Simulation summary

[B3LYP-D4/C-PCM with no outer waters] aqueous [RuF4(H2O)2]²⁻, octahedral, singlet: shortest Ru–F bond length = 2.114 Å, longest bonded Ru–F distance = 2.122 Å, Ru–O(water) bond distance = 2.188 Å